First-principles data

compound & symmetry & case & theory & atomic volume [A^3/atom] \\
\hline
RbLi2BrCl2 & Immm & -0.8% uniaxial strain along [010] & DFT-HSE06 & 24.8 \\